Computed values

DLPNO-CCSD(T)/CBS//B3LYP-D4 plus ωB97M-V/SMD solvation run on aqueous cleavage of the Si-C bond of Si(OH)3-CH2NH2 (a cluster model of a low-k film, as made or after a plasma) by HF, 3 additional explicit water molecules, 1 M etchant, associative mechanism (remark: this method missed its lab check; the change with temperature is unreliable) finished: log₁₀(k_TST/s⁻¹) per bond (80 °C, [etchant] = 1 M) = -3.1